Computed values

Formula & Case & Theory & E_vac − E_CBM [eV] \\
\hline
GaAs & film with its surfaces parallel to the (10-10) planes, about 10 Å thick, with P for the outermost As & HSE06@PBE & 3.77 \\